First-principles data

Calculations on the (010) surface of Mg2Zn2Se3Te (Cm) (4.2 Å film) with r²SCAN+D3(BJ) yield an electron affinity of 2.96 eV.
With GGA-PBEsol, we obtain for tetragonal Rh4Ni3Ge (I4/mmm) a lowest zone-centre optic mode frequency (negative when imaginary) of 117.3 cm⁻¹.
With r²SCAN, we obtain for Si incorporated on the Ga sublattice in orthorhombic ScGaAl2N4 (Cmmm) (1 of 4 replaced) a substitutional energy of 0.07 eV.
Calculations on orthorhombic MgSc5Ni6 (Immm) with optPBE-vdW yield a DOS within ~0.4 eV of E_F of 0.657 states/eV per atom.
Calculations on the (110) surface of Pd2Ag2Al (I4/mmm) (6.1 Å film) with MS0 (remark: doubtful: it includes the strain energy of another functional's geometry) yield an E_surf of 1.32 J m-2.
Calculations on the (100) surface of VW2GeSi5 (Fmm2) (9.0 Å film) with r²SCAN yield an E_surf of 2.27 J m-2.
Calculations on neutral O at an interstitial site in tetragonal Mo6PtAl (P-4m2) (relative to the pure elements, supercell of 32 atoms) with vdW-DF-C09 (remark: doubtful: it includes the strain energy of another functional's geometry) yield a formation enthalpy of -0.30 eV.
Calculations on the hexagonal RhZn2Ga (0001) surface (P6_3/mmc) (7.9 Å slab) with r²SCAN yield a calculated energy band gap of 0.00 eV.
With GGA-PBEsol, we obtain for the trigonal NbWSi2C4 (11-20) surface (P3m1) (7.8 Å slab) a workfunction of 4.31 eV.
Calculations on P incorporated on the Si sublattice in trigonal Zr2TaSiC4 (P3m1) (1 of 4 replaced) with r²SCAN yield a DOS within ~0.4 eV of E_F of 0.339 states/eV per atom.
With HSE, we obtain for the orthorhombic Sc2Ga3AlN6 (010) surface (Cmmm) (6.4 Å slab) a mean NN distance of 2.055 Å, a separation of the film's two opposite outermost atomic planes of 4.231 Å and a shortest interatomic contact of 1.996 Å.
With PBEsol+D3, we obtain for orthorhombic Au2ZnGeS4 (Pmn2_1) (remark: doubtful: it includes the strain energy of another functional's geometry) an enthalpy of formation of -0.26 eV/atom.
Calculations on Zn incorporated on the Pd sublattice in tetragonal NbRh2Pd (P4/mmm) (1 of 8 replaced) with GGA-PBEsol yield a substitutional energy of -0.07 eV.
Calculations on the rhombohedral BaRhZn2 (11-20) surface (R3m) (4.4 Å slab) with r²SCAN (remark: doubtful) yield a workfunction of 2.72 eV.
Calculations on Lu incorporated on the Sc sublattice (next to 1 In, 12 Ni and 3 Sc) in trigonal Sc3Ni8In (P3m1) (16.7% Lu doping) with HSE yield a DOS within ~0.4 eV of E_F of 0.474 states/eV per atom.
Experiment gives SrWO4 (scheelite, I41/a) a density of 6.354 g/cm³. With HSE, we obtain for tetragonal strontium tungsten oxide (SrWO4) (I4_1/amd) a cell length a of 7.719 Å, a c of 6.903 Å, a D_calc of 5.418 g/cm3, a mean NN distance of 1.905 Å and an average distance between W and its 4 nearest neighbours of 1.779 Å.
Calculations on triclinic Ti2Pt2Se3STe4 (P1) with r²SCAN+rVV10 yield a V/N of 24.0 Å^3/atom.
With r²SCAN, we obtain for Ta substituting for V in MgV2Ga4 (I4/mmm) (1 in 8) (remark: doubtful) a spin polarization around the Fermi energy of -0.19 %, a total spin magnetic moment of the cell of 0.603 μ_B and a max. atomic spin moment m_s of 2.056 μ_B.
With r²SCAN+SOC, we obtain for the orthorhombic PdAu3In (110) surface (Cmcm) (8.0 Å slab) (remark: doubtful: it includes the strain energy of another functional's geometry) an E_surf of 1.21 J m-2.
With HSE12s, we obtain for the monoclinic Zr3W3N4 (100) surface (C2) (11.8 Å slab) a DOS within ~0.2 eV of E_F of 0.331 states/eV per atom.
Calculations on rhombohedral AgZn2Ga (R3m) with r²SCAN yield a cell length a of 2.919 Å and a c of 25.74 Å.
With r²SCAN+D3(BJ), we obtain for the neutral O vacancy (next to 2 V and 1 W) in monoclinic W2TiVO8 (P2/m) (relative to the pure elements, supercell of 24 atoms) (remark: not the ground state) a formation enthalpy of 6.07 eV.
With rev-vdW-DF2, we obtain for a sheet of TaPdTe5 (Cmcm) (1 layer) an enthalpy of formation of -0.22 eV/atom.
Calculations on monoclinic Bi2SSe2 (C2/m) with r²SCAN+D3(BJ) yield a cell length a of 7.092 Å, a b-axis lattice constant of 4.093 Å, a c of 9.928 Å, a D_calc of 7.212 g/cm3, a mean NN distance of 2.868 Å and an average distance between Bi and its 6 nearest neighbours of 2.912 Å.